First-principles data

Compound & Symmetry & Method & Result \\
\hline
rock-salt ThC & Fm-3m & r2SCAN & 6d-projected local density of states at the Fermi level per eV per thorium atom 0.20; 5f-projected local density of states at the Fermi level per eV per thorium atom 0.12; 2p-projected local density of states at the Fermi level per eV per carbon atom 0.41 \\
Sr$_{2}$Au$_{4}$In$_{2}$Ga & #139 & r2SCAN & 4d-projected local density of states at the Fermi level per eV per strontium atom 0.37; 5d-projected local density of states at the Fermi level per eV per gold atom 0.056; 5s-projected local density of states at the Fermi level per eV per indium atom 0.074; 5p-projected local density of states at the Fermi level per eV per indium atom 0.48; 4s-projected local density of states at the Fermi level per eV per gallium atom 0.062; 4p-projected local density of states at the Fermi level per eV per gallium atom 0.29 \\
PdPt$_{4}$Ag$_{4}$ & #139 & r2SCAN & 4d-projected local density of states at the Fermi level per eV per palladium atom 0.46; 5d-projected local density of states at the Fermi level per eV per platinum atom 0.87; 4d-projected local density of states at the Fermi level per eV per silver atom 0.094 \\
Y$_{3}$Co$_{2}$Pt & #123 & r2SCAN & 4d-projected local density of states at the Fermi level per eV per yttrium atom 0.40; 5d-projected local density of states at the Fermi level per eV per platinum atom 0.11; 3d-projected local density of states at the Fermi level per eV per cobalt atom 0.16 \\
Ra$_{3}$CoN$_{3}$ & #176 & r2SCAN & 6d-projected local density of states at the Fermi level per eV per radium atom 0.27; 3d-projected local density of states at the Fermi level per eV per cobalt atom 1.03; 2p-projected local density of states at the Fermi level per eV per nitrogen atom 0.64 \\
Mn$_{2}$Te$_{3}$Se & #6 & r2SCAN+rVV10 & 3d-projected local density of states at the Fermi level per eV per manganese atom 0.22; 5s-projected local density of states at the Fermi level per eV per tellurium atom 0.012; 5p-projected local density of states at the Fermi level per eV per tellurium atom 0.47; 4p-projected local density of states at the Fermi level per eV per selenium atom 0.43 \\
HgAs$_{2}$Cl$_{6}$ & #15 & r2SCAN+rVV10 & 5d-projected local density of states at the Fermi level per eV per mercury atom 0.006; 4s-projected local density of states at the Fermi level per eV per arsenic atom 0.033; 4p-projected local density of states at the Fermi level per eV per arsenic atom 0.46; 3p-projected local density of states at the Fermi level per eV per chlorine atom 0.083 \\
NdPt$_{4}$Ge$_{12}$ & #204 & r2SCAN & 5d-projected local density of states at the Fermi level per eV per neodymium atom 0.49; 5d-projected local density of states at the Fermi level per eV per platinum atom 0.16; 4s-projected local density of states at the Fermi level per eV per germanium atom 0.043; 4p-projected local density of states at the Fermi level per eV per germanium atom 0.58 \\
GdAl$_{3}$ & #166 & r2SCAN & 5d-projected local density of states at the Fermi level per eV per gadolinium atom 0.43; 4f-projected local density of states at the Fermi level per eV per gadolinium atom 0.040; 3p-projected local density of states at the Fermi level per eV per aluminum atom 0.21 \\
Nb$_{2}$CuGa & #123 & r2SCAN & 4d-projected local density of states at the Fermi level per eV per niobium atom 0.70; 3d-projected local density of states at the Fermi level per eV per copper atom 0.11; 4s-projected local density of states at the Fermi level per eV per gallium atom 0.006; 4p-projected local density of states at the Fermi level per eV per gallium atom 0.16 \\
ScZrRu & Cmcm & r2SCAN & 3d-projected local density of states at the Fermi level per eV per scandium atom 0.51; 4d-projected local density of states at the Fermi level per eV per zirconium atom 0.82; 4d-projected local density of states at the Fermi level per eV per ruthenium atom 0.27 \\
Y$_{2}$Pt$_{6}$B & #166 & r2SCAN & 4d-projected local density of states at the Fermi level per eV per yttrium atom 0.12; 5d-projected local density of states at the Fermi level per eV per platinum atom 0.15; 2p-projected local density of states at the Fermi level per eV per boron atom 0.21 \\
Pr$_{2}$MoC$_{2}$ & #136 & r2SCAN & 5d-projected local density of states at the Fermi level per eV per praseodymium atom 0.47; 4d-projected local density of states at the Fermi level per eV per molybdenum atom 0.86; 2p-projected local density of states at the Fermi level per eV per carbon atom 0.15 \\
Ni$_{2}$Cu$_{2}$Zn$_{7}$ & #44 & r2SCAN & 3d-projected local density of states at the Fermi level per eV per nickel atom 0.44; 3d-projected local density of states at the Fermi level per eV per copper atom 0.066; 3d-projected local density of states at the Fermi level per eV per zinc atom 0.007 \\
Y2Pt4In3Sn & P-4m2 & r2SCAN & 4d-projected local density of states at the Fermi level per eV per yttrium atom 0.56; 5d-projected local density of states at the Fermi level per eV per platinum atom 0.16; 5s-projected local density of states at the Fermi level per eV per indium atom 0.034; 5p-projected local density of states at the Fermi level per eV per indium atom 0.28; 5s-projected local density of states at the Fermi level per eV per tin atom 0.020; 5p-projected local density of states at the Fermi level per eV per tin atom 0.28 \\
La$_{2}$Rh$_{4}$Sn$_{3}$Bi & #115 & r2SCAN & 5d-projected local density of states at the Fermi level per eV per lanthanum atom 0.73; 4f-projected local density of states at the Fermi level per eV per lanthanum atom 0.077; 4d-projected local density of states at the Fermi level per eV per rhodium atom 0.58; 5s-projected local density of states at the Fermi level per eV per tin atom 0.049; 5p-projected local density of states at the Fermi level per eV per tin atom 0.43; 6s-projected local density of states at the Fermi level per eV per bismuth atom 0.060 \\
Ca4Pd2Pt & R-3m & r2SCAN & 3d-projected local density of states at the Fermi level per eV per calcium atom 0.40; 4d-projected local density of states at the Fermi level per eV per palladium atom 0.094; 5d-projected local density of states at the Fermi level per eV per platinum atom 0.12 \\
Pd$_{5}$AuP & #123 & r2SCAN & 4d-projected local density of states at the Fermi level per eV per palladium atom 0.34; 5d-projected local density of states at the Fermi level per eV per gold atom 0.15; 3p-projected local density of states at the Fermi level per eV per phosphorus atom 0.36 \\
Ti$_{3}$CNS & #164 & r2SCAN & 3d-projected local density of states at the Fermi level per eV per titanium atom 0.72; 2p-projected local density of states at the Fermi level per eV per carbon atom 0.051; 2p-projected local density of states at the Fermi level per eV per nitrogen atom 0.14; 3p-projected local density of states at the Fermi level per eV per sulfur atom 0.076 \\
La$_{5}$Al$_{9}$ & #166 & r2SCAN & 5d-projected local density of states at the Fermi level per eV per lanthanum atom 1.03; 4f-projected local density of states at the Fermi level per eV per lanthanum atom 0.098; 3p-projected local density of states at the Fermi level per eV per aluminum atom 0.32 \\
TaNiS3 & P21/m & r2SCAN+rVV10 & 3d-projected local density of states at the Fermi level per eV per nickel atom 0.96; 5d-projected local density of states at the Fermi level per eV per tantalum atom 0.31; 3p-projected local density of states at the Fermi level per eV per sulfur atom 0.27 \\
MgGa$_{2}$Al$_{3}$ & #12 & r2SCAN & 4s-projected local density of states at the Fermi level per eV per gallium atom 0.10; 4p-projected local density of states at the Fermi level per eV per gallium atom 0.32; 3p-projected local density of states at the Fermi level per eV per aluminum atom 0.25 \\
La$_{6}$Si$_{2}$Sb & #71 & r2SCAN & 5d-projected local density of states at the Fermi level per eV per lanthanum atom 0.87; 4f-projected local density of states at the Fermi level per eV per lanthanum atom 0.082; 3p-projected local density of states at the Fermi level per eV per silicon atom 0.14; 5s-projected local density of states at the Fermi level per eV per antimony atom 0.008; 5p-projected local density of states at the Fermi level per eV per antimony atom 0.081 \\
Na$_{6}$IF$_{12}$ & #148 & r2SCAN & 5p-projected local density of states at the Fermi level per eV per iodine atom 0.00; 2p-projected local density of states at the Fermi level per eV per fluorine atom 0.42 \\